First-principles data

[LDA (Quantum ESPRESSO, on a learned potential's structure, mesh ang: 45)] second configuration of the Σ9(114) grain boundary in molybdenum: boundary energy = 2.318 J/m²